1. LuYZrTa (Pmm2): DFT-PBEsol ΔH$_{f}$ 0.23 eV/atom
2. tantalum tungsten rhenium selenide (TaW2ReSe8) (Pmm2, #25): DFT (LDA) (remark: doubtful: it includes the strain energy of another functional's geometry) ΔH$_{f}$ -0.55 eV/atom